Calculated properties

MACE-MPA-0 (machine-learned potential) predicts that Sc5YN6 (P2/m) has a volume of 12.1 Å³ per atom. r²SCAN+SOC gives Zr6WPt (I4/mmm) a calculated band gap of 0.00 eV. r²SCAN predicts that Zn2ScIn3O8 (R-3m) has a hole mass (harmonic mean over directions) of 1.315 m_e. PBEsol gives cesium orthoborate (P6_3/m) a mean electron mass of 0.75 electron masses. PBEsol gives AuAlS2 (I4/mcm) a volume of 18.7 Å³ per atom. PBEsol gives Sc6Co2NiPt3 (I4mm) a density of states within about 0.4 eV of the Fermi level of 0.609 states/eV per atom, a spin polarisation near the Fermi level of 1.40 %, a shear modulus (Hill average) of 47.07 GPa, a Young's modulus (Hill average) of 126.7 GPa, a highest zone-centre vibration of the computed cell of 294.3 cm⁻¹ and a largest spin moment on one atom of 0.655 μB. Experimentally, Cu3Al (phase not stated) has a formation enthalpy of -16.8 kcal/mol (298 K). PBEsol gives Cu3Al (I4/mmm) an energy of formation of -0.20 eV per atom. PBEsol gives Ca2Ag2SeTeF2 (P4mm) a volume of 18.9 Å³ per atom. r²SCAN+rVV10 predicts that BaAuGa3 (I4mm) has a volume of 22.2 Å³ per atom. r²SCAN predicts that La2YCu3O6 (C2/m) has a volume of 17.1 Å³ per atom. GFN1-xTB (tight binding) predicts that B2NP (Pmc21) (-2.4% biaxial strain in the (100) plane) has an energy relative to the unstrained cell of 20.74 meV/atom and a mean in-plane stress, positive in tension of -16.32 GPa. SevenNet-0 (machine-learned potential) predicts that K3H2F (I4/mmm) has a volume of 21.4 Å³ per atom. PBEsol+D3(BJ) predicts that Mg3SnS4 (P4/mmm) (strained +5.4% in shear between [100] and [001]) has a density of states within about 0.2 eV of the Fermi level of 0.023 states/eV per atom. HSE06 predicts that LuPd2Ag (P4/mmm) has a density of states within about 0.2 eV of the Fermi level of 0.295 states/eV per atom, a mean Fermi velocity of 3.408 10⁵ m/s, a shear modulus (Hill average) of 48.40 GPa, a Young's modulus (Hill average) of 128.0 GPa, an elastic constant C11 of 173.6 GPa and an elastic constant C12 of 86.71 GPa. PBEsol predicts that hexagonal sodium phosphide (P6_3/mmc) has an elastic constant C13 of 6.84 GPa, an elastic constant C33 of 61.84 GPa, an elastic constant C44 of 11.25 GPa, a Poisson's ratio (Hill average) of 0.253, a longitudinal speed of sound in a polycrystal of 5.079 km/s and a transverse speed of sound in a polycrystal of 2.920 km/s. r²SCAN gives Ba6MgZnSe8 (R32) an energy of formation of -2.03 eV per atom.